Computed values

[r2SCAN] monoclinic Sr2Ir2Si2B [C2/m]: elastic constant (C46) = -0.3 GPa
[r2SCAN] tetragonal CoNi3 [P4/nmm]: elastic constant (C11) = 396 GPa, elastic constant (C12) = 90.8 GPa, elastic constant (C13) = 171 GPa, elastic constant (C33) = 310 GPa, elastic constant (C44) = 150 GPa, elastic constant (C66) = 64.8 GPa